* zirconium germanate (ZrGeO₄), slab cut parallel to the (001) plane, roughly 10 Å in thickness, outermost O sites occupied by Se: PBE0@PBE theoretical minimum vertical band gap 2.489 eV
* In₂PSb, slab cut parallel to the (112̄0) plane, ~9 Å thick ({110} of the parent cubic lattice), outermost Sb replaced by As: HSE theoretical minimum vertical band gap 1.401 eV